Relaxed structures from a DFT study of these cases:
- Ag on Ir's site in IrAl (Pm-3m)
- Ag on Al's site in IrAl (Pm-3m)
- Ag migration by the vacancy mechanism in IrAl (Pm-3m)

They can include metastable forms and reference structures, such as a clean host or a free molecule. Learned potentials proposed many of the starting structures, and made any amorphous part.

The perfect supercell (54 Al and 54 Ir atoms), relaxed in r2SCAN:
108
Lattice="8.9813 0 8.9813 0 8.9813 8.9813 -8.9813 0 8.9813" pbc="T T T"
Al -1.503 1.496 4.491
Al 1.491 1.496 4.491
Ir -3 -0.001 5.988
Ir 5.982 -0.001 5.988
Ir -0.006 2.993 5.988
Ir 2.988 2.993 5.988
Al -4.497 1.496 7.485
Al -1.503 1.496 7.485
Al 1.491 1.496 7.484
Al 4.485 1.496 7.485
Al -1.503 4.49 7.485
Al 1.491 4.49 7.485
Ir -3 2.993 8.982
Ir -0.006 2.993 8.982
Ir 2.988 2.993 8.982
Ir 5.982 2.993 8.982
Ir -0.006 5.987 8.982
Ir 2.988 5.987 8.982
Al -7.49 1.496 10.479
Al -4.497 1.496 10.479
Al -1.503 1.496 10.478
Al 1.491 1.496 10.479
Al 4.485 1.496 10.479
Al 7.479 1.496 10.478
Al -4.497 4.49 10.479
Al -1.503 4.49 10.479
Al 1.491 4.49 10.478
Al 4.485 4.49 10.479
Al -1.503 7.484 10.479
Al 1.491 7.483 10.479
Ir 2.988 -0.001 11.975
Ir -5.993 2.993 11.975
Ir -3 2.993 11.975
Ir -0.006 2.993 11.976
Ir 2.988 2.993 11.976
Ir 5.982 2.993 11.975
Ir 8.976 2.993 11.975
Ir -3 5.987 11.976
Ir -0.006 5.986 11.976
Ir 2.988 5.987 11.976
Ir 5.982 5.987 11.976
Ir -0.006 8.98 11.975
Ir 2.988 8.98 11.975
Al -4.497 1.496 13.472
Al -1.503 1.496 13.473
Al 1.491 1.496 13.472
Al 4.485 1.496 13.472
Al -7.49 4.49 13.473
Al -4.496 4.49 13.472
Al -1.503 4.49 13.472
Al 1.491 4.49 13.473
Al 4.485 4.49 13.472
Al 7.479 4.49 13.472
Al -4.497 7.484 13.473
Al -1.503 7.483 13.472
Al 1.491 7.483 13.472
Al 4.485 7.484 13.473
Ir 2.988 -0.001 14.969
Ir -2.999 2.993 14.969
Ir -0.006 2.993 14.969
Ir 2.988 2.993 14.969
Ir 5.982 2.993 14.969
Ir -5.993 5.987 14.969
Ir -3 5.987 14.969
Ir -0.006 5.987 14.969
Ir 2.988 5.987 14.969
Ir 5.982 5.987 14.969
Ir 8.976 5.987 14.969
Ir -0.006 8.98 14.969
Ir 2.988 8.98 14.969
Al -1.503 1.496 16.466
Al 1.491 1.496 16.466
Al -4.497 4.49 16.466
Al -1.503 4.49 16.466
Al 1.491 4.49 16.466
Al 4.485 4.49 16.466
Al -7.49 7.484 16.466
Al -4.497 7.484 16.466
Al -1.503 7.483 16.466
Al 1.491 7.484 16.466
Al 4.485 7.484 16.466
Al 7.479 7.483 16.466
Ir -0.006 2.993 17.963
Ir 2.988 2.993 17.963
Ir -3 5.987 17.963
Ir -0.006 5.987 17.963
Ir 2.988 5.987 17.963
Ir 5.982 5.986 17.963
Ir -5.993 8.98 17.963
Ir -3 8.98 17.963
Ir -0.006 8.98 17.963
Ir 2.988 8.98 17.963
Ir 5.982 8.98 17.963
Ir 8.976 8.98 17.963
Al -1.503 4.49 19.46
Al 1.491 4.49 19.46
Al -4.497 7.483 19.46
Al -1.503 7.484 19.46
Al 1.491 7.484 19.46
Al 4.485 7.483 19.46
Ir -0.006 5.987 20.957
Ir 2.988 5.987 20.957
Ir -3 8.98 20.957
Ir -0.006 8.98 20.957
Ir 5.982 8.98 20.957
Al -1.503 7.484 22.454
Al 1.491 7.483 22.453
Ir -0.006 8.98 23.951
